C (carbon) (R-3m)
functional: DFT-LDA
remark: doubtful: the k-mesh, or the interpolation on it, may be too coarse; without LO-TO splitting
highest-frequency Γ mode without LO–TO splitting: 1614 cm^-1
lab value: C (diamond, Fd-3m): highest zone-centre phonon = 1332 cm⁻¹ (single crystal, Raman)

Hg3SnSeTe3 (P4/mmm), on the lattice of Pb3SnSeTe3
functional: HSE06 hybrid DFT
remark: without LO-TO splitting
highest-frequency Γ mode without LO–TO splitting: 116 cm^-1